crystal & symmetry & case & method & remark & result \\
\hline
trigonal Cr$_{2}$O & No. 164 & on the lattice of V2O & DFT-HSE06 & - & lowest Γ-point phonon frequency excluding acoustic modes (imaginary reported as negative) -204.4 cm^-1 \\
hexagonal TiPdSi & No. 187 & - & DFT-PBEsol & - & elastic stiffness constant C$_{33}$ 225.3 GPa; elastic stiffness constant C$_{44}$ 75.42 GPa; ω$_{max}$(Γ) of the simulation cell 359.5 cm^-1; orientationally averaged unscreened plasma frequency 3.712 eV; intraband plasma energy for polarisation parallel to the basal plane 2.624 eV; Drude plasma frequency for light polarized along c 5.252 eV \\
FrCdCl3 & Pm-3m & - & r2SCAN+SOC & - & E$_{f}$ -1.77 eV atom⁻¹ \\
ZrSn2S6 & R-3 & - & rVV10 & - & volume 23.8 Å³/atom \\
tetragonal Fe$_{2}$Co$_{3}$Pd & No. 99 & - & DFT-PBEsol & - & elastic stiffness constant C$_{13}$ 194.0 GPa; elastic stiffness constant C$_{33}$ 254.6 GPa; elastic stiffness constant C$_{44}$ 132.9 GPa; maximum atom-resolved spin moment 2.790 μB; ν$_{VRH}$ 0.329; longitudinal wave speed c$_{L}$ in a polycrystal 5.851 km s⁻¹ \\
cubic CuLi & No. 221 & - & DFT-PBEsol & without LO-TO splitting & maximum zone-center phonon frequency (no LO-TO splitting) 399 cm^-1 \\
Cs3La3TeS5 & Cm & - & DFT (LDA) & doubtful: it includes the strain energy of another functional's geometry & E$_{mix}$ (ref. CsLaTe$_{2}$ and CsLaS$_{2}$, both R3m) 14.15 meV per atom \\
Ti4C3O & Cmmm & - & DFT-HSE06 & - & E$_{f}$ -1.49 eV atom⁻¹ \\
orthorhombic HfGe$_{3}$Zr$_{4}$N$_{2}$ & No. 69 & - & DFT-PBEsol & - & lowest Γ-point phonon frequency excluding acoustic modes (imaginary reported as negative) -136.5 cm^-1 \\
triclinic In$_{2}$Bi$_{3}$SbTe$_{2}$ & No. 1 & - & DFT-PBEsol & - & N(E) within ~0.4 eV of E$_{F}$ 0.343 states/eV per atom; E$_{mix}$ (ref. InSb$_{2}$Te and InBi$_{2}$Te, both P$\bar{1}$) -3.096 meV per atom \\
tetragonal NaBa$_{4}$CuC$_{2}$O$_{10}$ & No. 121 & at 12 GPa & DFT-r2SCAN & - & cell length a 5.612 Å; c-axis lattice parameter 14.79 Å; density ρ 5.848 g/cm3; average distance from each atom to its closest neighbor 1.774 Å \\
tetragonal Hf$_{3}$Nb$_{5}$Ru$_{4}$ & No. 139 & +2% uniaxial strain along [001] & DFT (LDA) & - & N(E) within ~0.4 eV of E$_{F}$ 0.830 states/eV per atom \\
NaAg3ZrSe4 & P-43m & +1% biaxial strain in the (111) plane & optB88-vdW & - & computed VBM–CBM gap 1.05 eV \\
monoclinic Sr$_{2}$Zn$_{2}$In$_{2}$GaSn$_{3}$ & No. 5 & - & DFT-HSE06 & - & N(E) within ~0.2 eV of E$_{F}$ 0.242 states/eV per atom \\
TiCuAl2 & I-4m2 & - & DFT-PBEsol & - & density ρ 4.720 g/cm3; average distance from each atom to its closest neighbor 2.684 Å; cell length a 3.796 Å; c-axis lattice parameter 8.074 Å; Ti-site bond length averaged over the 12 nearest neighbours 2.742 Å \\
orthorhombic LaYPtCu & No. 38 & - & DFT-HSE06 & - & computed VBM–CBM gap 0.00 eV \\
triclinic La$_{2}$TeSeO$_{6}$F$_{2}$ & No. 1 & - & DFT-r2SCAN & - & volume 19.1 Å³/atom \\
tetragonal CuBiO$_{4}$ & No. 82 & - & DFT-r2SCAN & doubtful: two programs disagree under PBEsol & E$_{f}$ -0.50 eV atom⁻¹ \\
Li₂AcAlTe₃S & Cm, no. 8 & - & DFT-r2SCAN & - & computed VBM–CBM gap 1.92 eV \\
Zr2TaC2N & I4/mmm & - & DFT-HSE06 & - & volume 12.0 Å³/atom \\
cubic Cu$_{6}$In$_{2}$N & No. 225 & - & DFT (LDA) & - & E$_{f}$ 0.15 eV atom⁻¹ \\
rhombohedral Ba$_{2}$CoGa & No. 160 & - & MS-B86bl & doubtful & average v$_{F}$ 1.951 10⁵ m/s \\
Ta2NbV3AsP5 & Cm & - & DFT-HSE06 & - & N(E) within ~0.4 eV of E$_{F}$ 0.230 states/eV per atom \\
tetragonal LaGe$_{2}$NbO$_{8}$ & No. 119 & - & DFT-r2SCAN & - & lowest Γ-point phonon frequency excluding acoustic modes (imaginary reported as negative) 59.58 cm^-1; average κ$_{L}$ at 300 K 3.095 W/mK; phonon thermal conductivity perpendicular to the c-axis at 300 K 3.033 W/mK; phonon thermal conductivity along the c-axis at 300 K 3.219 W/mK; average lattice thermal conductivity of the isotopically pure crystal at 300 K 3.100 W/mK \\